When rhombohedral V5InC4 in R-3m, rhombohedral is calculated with r2SCAN, the magnetic moment is 0.1 μB/atom.

When monoclinic ordered CsIn0.5Al0.5H3 in C2/m, monoclinic is calculated with r2SCAN, the magnetic moment is 0.0 μB/atom.

When trigonal Ge(SO4)(TeO3) in P3, trigonal is calculated with r2SCAN+rVV10, the magnetic moment is 0.0 μB/atom.

We ran r2SCAN on K2Li4SbAs in Pmm2 and found that its magnetic moment is 0.0 μB/atom.